Calculated properties

At the r2SCAN level, Re at the bcc Mo Σ9 (221)[1-10] symmetric tilt GB (substitutional at a Mo site 0.8 Å from the GB plane, one solute per 0.89 nm²) (remark: this method missed its lab check) shows a segregation energy relative to a substitutional site in bulk Mo (negative = favorable segregation) of -0.45 eV.